Computed values

Task: estimate the r²SCAN+rVV10 result for C14H13PS [P21].
Answer: mean Bader basin volume V_Bader of C 11.2 Å^3, mean Bader basin volume V_Bader of H 6.5 Å^3, mean Bader basin volume V_Bader of P 7.3 Å^3 and mean Bader basin volume V_Bader of S 37.9 Å^3

Task: estimate the DFT (r2SCAN) result for CaPtZn2 [Cmcm, No. 63].
Answer: mean Bader basin volume V_Bader of Ca 13.6 Å^3, mean Bader basin volume V_Bader of Pt 26.4 Å^3 and mean Bader basin volume V_Bader of Zn 17.7 Å^3

Q: What does DFT (r2SCAN) give for infinite-layer CaCuO2?
A: The mean Bader basin volume V_Bader of Ca is 11.1 Å^3, the mean Bader basin volume V_Bader of Cu is 11.0 Å^3 and the mean Bader basin volume V_Bader of O is 12.2 Å^3.

Q: What does DFT (r2SCAN) give for Ti2WB6 [P6/mmm, No. 191]?
A: The mean Bader basin volume V_Bader of Ti is 8.2 Å^3, the mean Bader basin volume V_Bader of W is 12.2 Å^3 and the mean Bader basin volume V_Bader of B is 8.0 Å^3.

Task: estimate the DFT (r2SCAN) result for L10 TiGa.
Answer: mean Bader basin volume V_Bader of Ti 11.9 Å^3 and mean Bader basin volume V_Bader of Ga 18.9 Å^3

Task: estimate the DFT (r2SCAN) result for K3NpO4(O2)2 [P21/c, No. 14].
Answer: mean Bader basin volume V_Bader of K 20.0 Å^3, mean Bader basin volume V_Bader of Np 14.2 Å^3 and mean Bader basin volume V_Bader of O 16.6 Å^3

Q: What does DFT (r2SCAN) give for La8CuAu2 [C2/m, No. 12]?
A: The mean Bader basin volume V_Bader of La is 29.4 Å^3, the mean Bader basin volume V_Bader of Cu is 30.1 Å^3 and the mean Bader basin volume V_Bader of Au is 35.6 Å^3.

Task: estimate the DFT (r2SCAN) result for CsPdAlF6 [Pnma, No. 62].
Answer: mean Bader basin volume V_Bader of Cs 36.3 Å^3, mean Bader basin volume V_Bader of Pd 14.8 Å^3, mean Bader basin volume V_Bader of Al 3.0 Å^3 and mean Bader basin volume V_Bader of F 14.1 Å^3

Task: estimate the DFT (r2SCAN) result for YSc [Pmma].
Answer: mean Bader basin volume V_Bader of Y 26.7 Å^3 and mean Bader basin volume V_Bader of Sc 31.0 Å^3

Q: What does DFT (r2SCAN) give for Ni2Ge3 [Pnma, No. 62]?
A: The mean Bader basin volume V_Bader of Ni is 12.4 Å^3 and the mean Bader basin volume V_Bader of Ge is 16.1 Å^3.

Task: estimate the DFT (r2SCAN) result for Ti3Ir2Au3 [P-62m].
Answer: mean Bader basin volume V_Bader of Ti 9.4 Å^3, mean Bader basin volume V_Bader of Ir 20.3 Å^3 and mean Bader basin volume V_Bader of Au 20.6 Å^3

Task: estimate the DFT (r2SCAN) result for Li2ScNpS4 [P2/m, No. 10].
Answer: mean Bader basin volume V_Bader of Li 3.9 Å^3, mean Bader basin volume V_Bader of Sc 10.4 Å^3, mean Bader basin volume V_Bader of Np 19.9 Å^3 and mean Bader basin volume V_Bader of S 30.1 Å^3

Task: estimate the r²SCAN+rVV10 result for Sr2SnSbSe5 [Cmc21, No. 36].
Answer: mean Bader basin volume V_Bader of Sr 20.1 Å^3, mean Bader basin volume V_Bader of Sn 21.3 Å^3, mean Bader basin volume V_Bader of Sb 23.9 Å^3 and mean Bader basin volume V_Bader of Se 33.9 Å^3

Task: estimate the r²SCAN+rVV10 result for Ba8P4OF2 [I4/mmm].
Answer: mean Bader basin volume V_Bader of Ba 28.0 Å^3, mean Bader basin volume V_Bader of P 45.8 Å^3, mean Bader basin volume V_Bader of O 15.1 Å^3 and mean Bader basin volume V_Bader of F 12.8 Å^3

Task: estimate the DFT (r2SCAN) result for MgNi2P [Pnma, No. 62].
Answer: mean Bader basin volume V_Bader of Mg 5.4 Å^3, mean Bader basin volume V_Bader of Ni 14.2 Å^3 and mean Bader basin volume V_Bader of P 16.4 Å^3

Q: What does DFT (r2SCAN) give for Ni3Ge4 [C2/m, No. 12]?
A: The mean Bader basin volume V_Bader of Ni is 11.8 Å^3 and the mean Bader basin volume V_Bader of Ge is 15.7 Å^3.